Calculated properties

| crystal | space group | case | functional | result |
|---|---|---|---|---|
| BeMgP4Si2 | I-4, tetragonal | Pb(Si) (site 2 of 2), substitution level 1/10 | LAK | calculated widest gap near the Fermi level 1.775 eV; calculated gap between filled and empty levels 1.775 eV |
| Au6CuPd | I4/mmm, tetragonal | - | PET-OMAD-S (machine-learned potential) | volume 16.0 Å³ per atom |
| IrSrTa | P4/nmm, tetragonal | - | r2SCAN meta-GGA | density of states within about 0.2 eV of the Fermi level 0.675 states/eV per atom |
| CsLi2BiBr6 | R-3 | (11-20) surface, 6.9 Å film | HISS | calculated band gap 4.42 eV |